DFT results

Crystal, Symmetry, Case, Theory, Result, lab value
MoTiSeTe3, P3m1, "Cl incorporated on the Te sublattice (site 1 of 3), 8.33% Cl substitution", rev-vdW-DF2, unit-cell edge length a 3.543 Å; average distance from the dopant site to its 3 nearest neighbors 2.497 Å, -
hafnium tantalum niobium carbide (HfTa2Nb2C5), Imm2, -, PBE, unit-cell edge length a 3.193 Å; b-axis length 4.500 Å; unit cell dimension c 15.96 Å; ρ_calc 11.39 g/cm^3; average nearest-neighbour interatomic distance 2.242 Å; average bond length from Ta to its 6 closest atoms 2.247 Å, -
barium silver tin sulfide (BaAg2SnS4), I222, "Sb incorporated on the Sn sublattice, site fraction 1/4", r²SCAN, unit-cell edge length a 6.852 Å; b-axis length 7.257 Å; unit cell dimension c 8.208 Å; average distance from the dopant site to its 4 nearest neighbors 2.499 Å; per-atom volume change ΔV/V0 0.530 %, -
ScAlO3, R3c, -, PBEsol, unit-cell edge length a 5.064 Å; unit cell dimension c 13.15 Å, -
Co-Al compound CoAl7, P-6m2, -, PBEsol, unit-cell edge length a 2.806 Å; unit cell dimension c 17.78 Å, -
ordered Ge1.5Si1.5N4, Imm2, -, r²SCAN, unit-cell edge length a 5.631 Å; b-axis length 5.654 Å; unit cell dimension c 7.981 Å, -
Ni-Cu-Al compound Ni2CuAl3, Cmmm, -, PBEsol, unit-cell edge length a 4.081 Å; b-axis length 12.27 Å; unit cell dimension c 2.894 Å; ρ_calc 6.003 g/cm^3; average nearest-neighbour interatomic distance 2.481 Å; minimum nearest-neighbour distance 2.474 Å, -
scandium indium nitride (Sc5InN6), Cmmm, -, PBE, unit-cell edge length a 4.551 Å; b-axis length 13.67 Å; unit cell dimension c 4.551 Å, -
ordered TaAs0.5P0.5, Imm2, -, PBEsol, unit-cell edge length a 3.351 Å; b-axis length 3.390 Å; unit cell dimension c 11.45 Å, -
Al2GaB3N6, P3m1, "Ge incorporated on the B sublattice (site 2 of 3), site fraction 1/12", r²SCAN, unit-cell edge length a 2.899 Å; unit cell dimension c 14.17 Å; average distance from the dopant site to its 4 nearest neighbors 1.921 Å; per-atom volume change ΔV/V0 3.185 %, -
cotunnite-type barium difluoride, -, -, PBEsol, unit-cell edge length a 6.643 Å; b-axis length 4.013 Å; unit cell dimension c 7.857 Å; ρ_calc 5.559 g/cm^3; average nearest-neighbour interatomic distance 2.606 Å; average bond length from F to its 3 closest atoms 2.653 Å, density = 5.409 g/cm³ (orthorhombic)
HfSiC2, R3m, -, PBE, unit-cell edge length a 3.316 Å; unit cell dimension c 16.82 Å; ρ_calc 7.168 g/cm^3; average nearest-neighbour interatomic distance 1.979 Å; minimum nearest-neighbour distance 1.901 Å, -